{"compound": "Ba2AlV2F11 (barium aluminum vanadium fluoride)", "space_group": "P3_2", "method": "r2SCAN+U", "density [g/cm^3]": 4.57, "signed distance to the hull of all other phases (positive above) [meV atom⁻¹]": 44}
{"compound": "BaGa(BO3)F2", "space_group": "P63/m", "method": "r²SCAN", "density [g/cm^3]": 5.08, "signed distance to the hull of all other phases (positive above) [meV atom⁻¹]": -17, "atomization energy per atom [eV/atom]": 5.72}
{"compound": "HgAu2SiTeSe3", "space_group": "Cm", "method": "r2SCAN+rVV10", "density [g/cm^3]": 7.96, "signed distance to the hull of all other phases (positive above) [meV atom⁻¹]": 152, "atomization energy per atom [eV/atom]": 3.10}
{"compound": "Ba-Ga-Sn compound Ba4GaSn3", "space_group": "Pmm2", "method": "r2SCAN+rVV10", "density [g/cm^3]": 5.29, "signed distance to the hull of all other phases (positive above) [meV atom⁻¹]": 37, "atomization energy per atom [eV/atom]": 3.56, "electronic DOS g(EF) [per eV per atom]": 0.38}
{"compound": "Ca2CoTaO6 (calcium cobalt tantalum oxide)", "space_group": "P2_1/m", "method": "r2SCAN+U", "density [g/cm^3]": 5.95, "signed distance to the hull of all other phases (positive above) [meV atom⁻¹]": 37}
{"compound": "La5Te7 (lanthanum telluride)", "space_group": "C2/m", "method": "r²SCAN", "density [g/cm^3]": 5.91, "signed distance to the hull of all other phases (positive above) [meV atom⁻¹]": 27, "atomization energy per atom [eV/atom]": 4.81, "electronic DOS g(EF) [per eV per atom]": 0.18}
{"compound": "Li5MgIn2", "space_group": "I4/mmm", "method": "r²SCAN", "density [g/cm^3]": 3.18, "signed distance to the hull of all other phases (positive above) [meV atom⁻¹]": 55, "atomization energy per atom [eV/atom]": 2.04, "electronic DOS g(EF) [per eV per atom]": 0.37}
{"compound": "AgSb2As", "space_group": "P4mm", "method": "r2SCAN+rVV10", "density [g/cm^3]": 7.42, "signed distance to the hull of all other phases (positive above) [meV atom⁻¹]": 125, "atomization energy per atom [eV/atom]": 2.84, "electronic DOS g(EF) [per eV per atom]": 0.35}
{"compound": "AuAsS", "space_group": "P21", "method": "rev-vdW-DF2", "density [g/cm^3]": 7.55, "signed distance to the hull of all other phases (positive above) [meV atom⁻¹]": 169, "electronic DOS g(EF) [per eV per atom]": 0.07}
{"compound": "Co-åkermanite (CoCa2Si2O7)", "method": "r2SCAN+U", "density [g/cm^3]": 3.33, "signed distance to the hull of all other phases (positive above) [meV atom⁻¹]": 15}
{"compound": "Sc5Se3 (scandium selenide)", "space_group": "Pnma", "method": "r²SCAN", "density [g/cm^3]": 4.89, "signed distance to the hull of all other phases (positive above) [meV atom⁻¹]": 134, "atomization energy per atom [eV/atom]": 4.71, "electronic DOS g(EF) [per eV per atom]": 0.65}
{"compound": "Co3Ni8", "space_group": "C2/m", "method": "r²SCAN", "density [g/cm^3]": 9.23, "signed distance to the hull of all other phases (positive above) [meV atom⁻¹]": 10, "atomization energy per atom [eV/atom]": 4.68, "electronic DOS g(EF) [per eV per atom]": 0.84}